Calculated properties

Mn2CoCuZn4 in Pmmm, #47 by DFT (PBEsol) (remark: doubtful: the cell and its end members may not have kept one structure) => energy of mixing from MnCoZn2 and MnCuZn2 in the Pmmm structure 12.52 meV/atom